{"formula": "α-cristobalite SiO2(101) with 4.9 single silanols per nm²", "case": "reaction Si-O-H* + SiCl4 → Si-O-SiCl3* + HCl (next cycle's ligand exchange; following O-H* + SiCl4 → O-SiCl3* + HCl and then O-SiCl3* + H2O → O-SiCl2(OH)* + HCl and then O-SiCl2(OH)* + H2O → O-SiCl(OH)2* + HCl and then O-SiCl(OH)2* + H2O → O-Si(OH)3* + HCl; the grafted Si is bonded to one O of the surface), 1.63 nm² cell", "xc": "rev-vdW-DF2//r2SCAN+rVV10", "remark": "r2SCAN+rVV10 missed its lab check on barriers; a higher saddle may lie on the way", "intrinsic activation energy (adsorbed state to transition state) [eV]": 0.79, "barrier height measured from the separated reactants [eV]": 0.38, "transition-state energy relative to the adsorbed products [eV]": 0.89, "maximum rise in energy from any state to a later one on the full reaction and desorption profile [eV]": 0.79}